Compound & Space group & System & Functional & P off-centering distance d$_{off}$ [Å] \\
\hline
zinc-blende ZnSe & F-43m & P on Se's site, charge -1 & r2SCAN meta-GGA & 0.00 \\